With rev-vdW-DF2, we obtain for the surface reaction hfac(ads) + N₂H₄(ads) → Hhfac(ads) + NH₂NH(ads) on Rh(100) (Hhfac: hexafluoroacetylacetone (enol), hfac: hexafluoroacetylacetonate) (remark: not checked against measurements) a reaction energy (each species adsorbed separately) of -0.39 eV.

With rev-vdW-DF2, we obtain for the reaction Al(CH3CH(CH2)CH3)3I* → Al(CH3CH(CH2)CH3)2I* + CH3CH(CH2)CH3* on Al/Cu-terminated η2-CuAl(001) (axes b < c < a) (remark: this method puts whole depositions too far uphill) a reaction energy (each species adsorbed separately) of -0.86 eV.

With rev-vdW-DF2//r²SCAN+rVV10, we obtain for the etch step (*Ge)(*GeH)2GeI + HI(g) → (*GeH)2GeI2 + *GeH (HI breaking the Ge-Ge back bond) on Ge(110) with a monolayer of H (one on each outermost Ge atom) (1.36 nm² slab model) (remark: not checked against measurements; other bonds change too) a reaction energy (from the separated reactants to the product) of -0.30 eV.

With rev-vdW-DF2, we obtain for the splitting of CHCHCH* into C₂H₂* and CH* on the Ni₂Al₃(101̄1) surface with aluminum as the outermost layer (remark: not checked against measurements) a reaction energy (each species adsorbed separately) of -0.68 eV.

With rev-vdW-DF2//r²SCAN+rVV10, we obtain for the ligand transfer F* + MoO2Cl2 → Cl* + MoO2FCl, which hands Cl to a top La atom (originally bonded to 9 F) on LaF3(0001) (1.33 nm² cell) (remark: not checked against measurements; other bonds change too) a reaction energy (from the separated reactants to the separated products) of -0.04 eV, a reaction energy (from the separated reactants to the adsorbed products, before desorption) of -1.05 eV and a desorption energy of the gaseous product of 1.01 eV.

Calculations on CH₂C(N)NC* → CH₂CN* + CN* on Al/Ru-terminated RuAl(110) with rev-vdW-DF2 (remark: not checked against measurements) yield a reaction energy (each species adsorbed separately) of -0.05 eV.

With RPBE//rev-vdW-DF2, we obtain for the splitting of surface-bound CH₃CH₂I into surface-bound CH₃CHI and one hydrogen adatom on ruthenium (0001) precovered with methylcyclopentadienyl at an areal density of 1.9 nm⁻² (lateral cell area: 1.59 nm²) (remark: not checked against measurements; an adsorbed state may be short-lived) a reaction energy (each species adsorbed separately) of 1.62 eV.

With optB88-vdW//rev-vdW-DF2, we obtain for the reaction CH2CH(CH2)O* → CH2CHCH2* + O* on Ir(100) (remark: not checked against measurements) a reaction energy (each species adsorbed separately) of -0.25 eV.

Calculations on the reaction Co(iPr-amd)* + O* → Co* + CH3CH(CH3)NC(CH3)(O)NCH(CH3)CH3* on Co(0001) (iPr-amd: N,N'-diisopropylacetamidinate) with RPBE//rev-vdW-DF2 (remark: this method puts whole depositions too far uphill) yield a reaction energy (each species adsorbed separately) of 1.86 eV.

With RPBE//rev-vdW-DF2, we obtain for HfH(NH₂)Cl₂* → HfHCl₂* + NH₂* on Hf/N-terminated HfN(100) (remark: this method puts whole depositions too far uphill) a reaction energy (each species adsorbed separately) of 1.19 eV.

Calculations on the reaction Ni(tmeda)Cl* → NiCl* + tmeda* on Al-terminated NiAl(100) (tmeda: tetramethylethylenediamine) with rev-vdW-DF2 (remark: this method puts whole depositions too far uphill) yield a reaction energy (each species adsorbed separately) of 0.17 eV.

Calculations on the reaction O-SiH2I* + OH → O-SiH2(OH)* + I (ligand's substitution by a radical; following O-H* + SiH2I2 → O-SiH2I* + HI; the grafted Si is bonded to one O of the surface) on hydroxylated α-cristobalite SiO₂(101) with 4.9 single silanols per nm² (lateral cell area of 1.63 nm²) with HSE06-D3(BJ)//r²SCAN+rVV10 with a CCSD(T) cluster correction (remark: not checked against measurements; the products apart lie too high, without the free I atom's spin-orbit coupling) yield a reaction energy (from the separated reactants to the separated products) of -2.20 eV and a desorption energy of the gaseous product of 0.17 eV.

With ωB97M-V//r²SCAN+rVV10, we obtain for the ligand transfer F* + In(CH3)3 → CH3* + InF(CH3)2, which hands CH3 to a top Mg atom (originally bonded to 5 F) on MgF2(110) (1.58 nm² cell) (remark: not checked against measurements; the ligand ends on another atom) a reaction energy (from the separated reactants to the separated products) of 1.72 eV.

With RPBE//rev-vdW-DF2, we obtain for the reaction ZrCl₄* + SiI₃* → ZrCl₃* + SiClI₃* on ZrSi₂(021) with Si termination (axis convention c < a < b) (remark: this method puts whole depositions too far uphill) a reaction energy (each species adsorbed separately) of 0.76 eV.

Calculations on the reaction O-H* + O-BCl2* → (O)2BCl* + HCl (later ligand exchange; following O-H* + BCl3 → O-BCl2* + HCl; the grafted B is bonded to two O of the surface) on hydroxylated monoclinic HfO2(001), with 7.6 bridging OH per nm² (1.06 nm² cell) with RPBE//r²SCAN+rVV10 (remark: not checked against measurements; the initial surface has a lower form) yield a reaction energy (to the separated products) of 0.60 eV and a reaction energy (to the separated products, at the best site found) of 0.29 eV.

Calculations on the reaction SiH2CH3* + H* → SiH2* + CH4(g) (elimination from an adsorbed fragment; the group's CH3 leaves with the other site's H) at two neighbouring rebonded atoms at a step's foot (Si-SiH2CH3 and Si-H) on otherwise H-covered Si(001)-2×1 with rebonded SB steps (4.73 nm² cell) with r²SCAN+rVV10 (remark: not checked against measurements; other bonds change too; the path's product lies well above the lowest) yield a reaction energy (to the separated products) of 1.23 eV, a reaction energy (to the adsorbed products, before desorption) of 1.09 eV and a desorption energy of the gaseous product of 0.14 eV.

Calculations on *MoOI₂ → *MoOI + *I on Mo₅Si₃(110) (Si-terminated) with r²SCAN+rVV10//rev-vdW-DF2 (remark: this method puts whole depositions too far uphill) yield a reaction energy (each species adsorbed separately) of -0.07 eV.

With r²SCAN+rVV10//rev-vdW-DF2, we obtain for bond scission in Mo(NH₃)(PF₃)₄* to give Mo(NH₃)(PF₃)₃* and PF₃* on a β-Mo₂N(001) slab terminated by Mo and N atoms (remark: this method puts whole depositions too far uphill) a reaction energy (each species adsorbed separately) of -1.27 eV.

Calculations on the reaction Si-O + HF → Si-F + H-O of one molecule with one Si-O bond in amorphous Na2Si2O5 (at one 1.64 Å bond picked as typical, with the attacked Si bonded to 4 O, and the leaving O to 2 Si at an angle of 130° to the bond) with PBE0-D3(BJ) on r²SCAN+rVV10 geometries (remark: the same calculation in r2SCAN+rVV10 missed its lab check on reaction energies; a learned potential made the glass; other bonds change too; the search is unsure in glasses with a metal) yield a reaction energy (from the free gas and the empty glass, negative if favourable) of 0.33 eV.

With optB88-vdW//rev-vdW-DF2, we obtain for the dissociation of adsorbed NH₃ into adsorbed NH₂ and H on CH₂CHCH₂-precovered Mo(321) (2.7 CH₂CHCH₂ per nm²) (lateral cell area: 1.11 nm²) (remark: not checked against measurements) a reaction energy (each species adsorbed separately) of -1.12 eV.

With r²SCAN+rVV10, we obtain for the reaction Si-C + CH3OH → Si-OCH3 + H-C of one molecule with one Si-C bond in a-SiOC (9 at.% C, H-free, Si₄₂C₁₀O₆₄ supercell) (Si–C 1.95 Å, one bond taken as typical, target Si linked to 2 O and 2 C, outgoing C linked to 4 Si at 96°/103°/127° to the bond) (remark: this method missed its lab check on reaction energies; the glass is a bond-switching model) a reaction energy (from the free gas and the empty glass, negative if favourable) of 0.73 eV.

Calculations on the reaction Nb-O + H2S → Nb-SH + H-O of one molecule with one Nb-O bond in amorphous Nb2O5 (at one 2.01 Å bond picked as typical, with the attacked Nb bonded to 5 O, and the leaving O to 2 Nb at an angle of 141° to the bond) with PBE0-D3(BJ) on r²SCAN+rVV10 geometries (remark: the same calculation in r2SCAN+rVV10 missed its lab check on reaction energies; a learned potential made the glass; the search is unsure in glasses with a metal; the attacked bond doesn't fully break) yield a reaction energy (from the free gas and the empty glass, negative if favourable) of 0.76 eV.

Calculations on the reaction CH2CHCO* → CHCHCO* + H* on Ni(111) with r²SCAN+rVV10//rev-vdW-DF2 (remark: not checked against measurements) yield a reaction energy (each species adsorbed separately) of -0.20 eV.

With rev-vdW-DF2, we obtain for the reaction Ta((CH3)3CN)(HN(CH3)2)(N(CH3)2)(NH2)* → Ta((CH3)3CN)(N(CH3)2)(NH2)* + HN(CH3)2* on N-terminated ε-TaN(10-11) (remark: this method puts whole depositions too far uphill) a reaction energy (each species adsorbed separately) of -1.22 eV.

With r²SCAN+rVV10//rev-vdW-DF2, we obtain for SiHCl₃(ad) → SiHCl₂(ad) + Cl(ad) on Co/Si-terminated CoSi(100) precovered with CH₂CHCH₂ at 3.4 × 10¹⁴ cm⁻² (lateral cell area: 1.17 nm²) (remark: not checked against measurements; the layer rearranges into a higher form than its reference, and a lower one may exist; the slab's lower magnetic state isn't used) a reaction energy (each species adsorbed separately) of -0.45 eV.

With r²SCAN+rVV10, we obtain for the etch step *Ti + *I → TiI(g) (the Ti is an adatom, and takes I from the terrace) on Ti(0001) with 0.8 I per nm² on its terrace (1.19 nm² cell) (remark: not checked against measurements; r2SCAN+rVV10's magnetism here may be an artefact; the open-shell product is less sure) a reaction energy (to the separated products) of 4.67 eV and a desorption energy of the gaseous product of 4.78 eV.

Calculations on the reaction SiHCl3* → SiHCl2* + Cl* on Ni-terminated δ-Ni2Si(100) (axes b < a < c) precovered with 5.7 Cl per nm² (lateral cell area: 1.05 nm²) with RPBE//rev-vdW-DF2 (remark: not checked against measurements; the layer rearranges into a higher form than its reference, and a lower one may exist) yield a reaction energy (each species adsorbed separately) of -0.19 eV.

Calculations on the reaction Al(CH3CH(CH2)CH3)2(N(CH3)2)* → Al(CH3CH(CH2)CH3)(N(CH3)2)* + CH3CH(CH2)CH3* on Al-terminated D023-ZrAl3(110) with optB88-vdW//rev-vdW-DF2 (remark: this method puts whole depositions too far uphill) yield a reaction energy (each species adsorbed separately) of -0.35 eV.

With RPBE//rev-vdW-DF2, we obtain for the decomposition Si(CH₃)₂* → SiCH₃* + CH₃* on θ-CuAl₂(101) with Al/Cu termination (remark: not checked against measurements) a reaction energy (each species adsorbed separately) of 0.10 eV.

With RPBE//rev-vdW-DF2, we obtain for H elimination from adsorbed cyclo[CH₂CH₂CH₂CH₂CHCH] to cyclo[CH₂CH₂CH₂CHCHCH]* and H* on the tetragonal MoSi₂(110) surface terminated by both Mo and Si (remark: not checked against measurements) a reaction energy (each species adsorbed separately) of 0.59 eV.

Calculations on the reaction CH3CH(CH3)O* → CH3C(CH3)O* + H* on Si/Ti-terminated C54-TiSi2(131) (axes a < b < c) with r²SCAN+rVV10//rev-vdW-DF2 (remark: not checked against measurements) yield a reaction energy (each species adsorbed separately) of 0.49 eV.

With rev-vdW-DF2, we obtain for the NiSi(010) surface step SiHCl₃(ad) → SiCl₃(ad) + H(ad) (Ni/Si-terminated, cell edges b < a < c) (remark: not checked against measurements) a reaction energy (each species adsorbed separately) of -0.49 eV.